Ba4Pd (P2/m, No. 10); r²SCAN+rVV10; Ba–Pd nearest-neighbor distance: 3.11 Å
TaMo2Cr (F-43m, No. 216); r²SCAN; closest Mo–Mo contact distance: 2.70 Å; Ta–Cr nearest-neighbor distance: 2.70 Å; Ta–Mo nearest-neighbor distance: 2.70 Å
Mg14AlCrO16 (Pmmm, No. 47); r²SCAN+U; Al–O nearest-neighbor distance: 1.82 Å; Mg–O nearest-neighbor distance: 1.97 Å; Cr–O nearest-neighbor distance: 2.09 Å
HoCr2Si2 (I4/mmm, No. 139); r²SCAN; closest Si–Si contact distance: 2.37 Å; Cr–Si nearest-neighbor distance: 2.47 Å; Ho–Si nearest-neighbor distance: 3.04 Å